With r²SCAN, we obtain for a complex of a C-for-Si substitution and a H interstitial defect in alpha-quartz SiO2 (space group P3_221, no. 154) (charge -1, C1 symmetry, local vibrational mode: the highest of 6, mainly a stretch of C-H) a harmonic vibrational frequency of 3008 1/cm, a wavenumber ν̃ in the harmonic approximation for ²H on the defect's H site of 2237 1/cm and a harmonic LVM frequency (defect carbon as ¹³C instead of ¹²C) of 2997 1/cm.

Calculations on the band of the antisymmetric Si-H stretch of SiH2 bonded to two Ge (one mode per cell) at the reacting site after the step SiH2(g) → SiH2* (at neighbouring atoms of two dimers in one row (bare Ge and bare Ge)) on Si(001)-2×1 surface without adsorbates (computational cell 2.4 nm² in area) with PBEsol (remark: the product may have lower forms) yield a harmonic frequency of 2107 1/cm.